Computed values

compound & space group & theory & result \\
\hline
NiSrBaO$_4$ & I4mm & r²SCAN+U & colour CIELAB (L*) 53; colour CIELAB (a*) -1; colour CIELAB (b*) 3; colour CIELAB (C*) 3 \\
RhSrO$_3$ & Cmcm & r2SCAN & absorption of a small sphere in water (400 to 700 nm) 9.8 μm²/μm³; absorption of a small sphere in water (700 to 1350 nm) 3.1 μm²/μm³ \\
UPbK$_2$Cl$_8$ & P2/m & r²SCAN+U & electron density of states mass 16 m_e; effective density of conduction states at 300 K 1.5e+21 per cm³; distance to the next conduction band of its spin 0.44 eV; distance to the conduction bottom of the other spin 1.07 eV; hole mass 2.4 m_e; hole density of states mass 2.4 m_e \\
CuTlRbBr$_6$ & P1 & r²SCAN+rVV10 shifted to the HSE06 gap & refractive index at long wavelengths 2.05; electronic permittivity 4.20; refractive index at 589 nm 2.04; birefringence at long wavelengths 0.191; birefringence at 589 nm 0.824; onset of direct absorption at 1 per μm 2.03 eV \\
Ac5Os2O12 & C2/m & r2SCAN & mean Bader charge (Ac) 2.27 e; mean Bader charge (Os) 2.04 e; mean Bader charge (O) -1.28 e \\
Eu$_7$Cl$_2$F$_{12}$ & P-6 & r2SCAN & mean Bader charge (Eu) 1.68 e; mean Bader charge (Cl) -0.82 e; mean Bader charge (F) -0.84 e \\
VMnTe$_3$ & P2$_1$/m & r²SCAN+rVV10 & bulk modulus 47 GPa \\
MgFeCrO4 & Imma & HSE06 & calculated least direct gap 2.74 eV \\
HfCe$_2$Sr$_3$As$_6$ & C2/m & r²SCAN+rVV10 & volume 27.0 Å³/atom \\
InHfH & P-6m2 & r2SCAN & energy of formation -0.43 eV/atom \\
La3BC3 & Cmcm & r2SCAN & shear modulus 36.8 GPa; Young's modulus 97.7 GPa; Poisson ratio 0.33; density 5.96 g/cm³; hydrostatic bulk modulus 94.2 GPa; universal anisotropy index 0.55 \\
Nb$_2$SrAs$_2$ & I4/mmm & r2SCAN & mean interband ε2 from 800 to 2500 nm 10 \\